With r2SCAN+rVV10, we obtain for a Mo atom (bonded to 6 F, and to O of the surface) of intact adsorbed MoF6 on pristine hexagonal La2O3(0001) (adsorption density 0.83 nm⁻²) (remark: partly dissociated, with a bond stretched by over 18%; at best metastable, as a reacted form is lower; a bond of the surface opens) a Mo-F bond length (min) of 1.84 Å, a maximum bond distance r_max(Mo–F) of 2.16 Å, a distance from adsorbate Mo to the bonded surface O atom of 1.74 Å and a vertical offset Δz from the highest non-H atom of the pre-adsorption surface of 2.3 Å.